Calculated properties

According to r²SCANh, Ga3SbAs2 (space group I-4m2) has an atomic volume of 25 Å³/atom.

According to MACE-MPA-0 (machine-learned potential), AlInO2 (space group I4mm) (-2% uniaxial strain along [110]) has an atomic volume of 15 Å³/atom.

According to DFT (LDA), cubic Rb4Ta3NbO12 (space group No. 229) has an atomic volume of 13 Å³/atom.

According to r²SCAN+SOC, CaLaPt4 (space group Immm) has an atomic volume of 22 Å³/atom.